First-principles data

Crystal & Space group & Method & Result \\
\hline
Hf3 Ir2 Mn3 Ru4 & #123 & r2SCAN meta-GGA & density of states within about 0.4 eV of the Fermi energy 0.518 states/eV per atom; spin polarisation in the vicinity of the Fermi level 64.18 %; highest spin magnetic moment among all atomic sites 3.914 μ_B \\
Ba1 Pd2 Te4 & #11 & DFT (PBEsol) & computed energy gap 0.34 eV \\